Calculated properties

BeSnP2 [I-42d] | TASK | calculated difference between the minimum direct gap and the fundamental gap with the TASK functional 0.22 eV
orthorhombic BeSiN2 [Pna21] | TASK | calculated difference between the minimum direct gap and the fundamental gap with the TASK functional 0.16 eV
In$_3$PS$_3$ [Cmc2$_1$] | TASK | calculated difference between the minimum direct gap and the fundamental gap with the TASK functional 0.00 eV
LuSnSbO6 [P312] | TASK | calculated difference between the minimum direct gap and the fundamental gap with the TASK functional 0.06 eV